DFT results

Ga4AlBP6 (space group No. 156), neutral antisite Al on the B sublattice (Al_B), 48-atom cell, from the pure elements | PET-OMat-S (machine-learned potential) | formation energy E_f -2.15 eV
ordered SnS1.75Te0.25 (space group No. 6), neutral Sn monovacancy (V_Sn) (site 4 of 4), 24-atom cell | HSE06+D3(BJ) | electronic DOS in a window of about ±0.4 eV centered on the Fermi energy 0.005 states/eV per atom
(110) MgZr2Rh surface (space group No. 99), 6.8 Å film | HSE06 hybrid DFT | work function 3.83 eV
Mg4STe3 (space group Pmm2), neutral Mg vacancy (next to 4 Te), 32-atom cell | r2SCAN+D3(BJ)-ATM | total spin magnetic moment of the cell 2 Bohr magnetons | largest local magnetic moment (spin contribution) 0.284 Bohr magnetons
Ag3Cd (space group No. 221) | DFT-LDA | electronic DOS in a window of about ±0.4 eV centered on the Fermi energy 0.262 states/eV per atom
(110) B1 neptunium monosulfide surface, 9.6 Å film | DFT (PBEsol) | work function 2.79 eV
tin ditelluride (SnTe2) (space group No. 164) | MS2 | electronic DOS in a window of about ±0.4 eV centered on the Fermi energy 0.537 states/eV per atom
ZrTiMoCu (space group F-43m), Mn substituting for Ti, 1 in 8 | DFT (PBEsol) (remark: doubtful) | substitution energy E_sub 1.14 eV
(100) LaPtGa3 surface (space group No. 107), 6.5 Å film | HISS (remark: doubtful: it includes the strain energy of another functional's geometry) | E_surf 1.32 J m-2
MnNi5Zn6 (space group No. 71) | r2SCAN meta-GGA | total magnetic moment per atom 0.30 μ_B/atom
SrSiO3 (space group Pna21) | r2SCAN+D3(BJ)-ATM | calculated Eg (direct) 5.010 eV
Au2Ag (space group No. 139), Pt dopant on an Ag site (Pt_Ag), 1 in 9 | AM05 (remark: doubtful: it includes the strain energy of another functional's geometry) | substitution energy E_sub 0.01 eV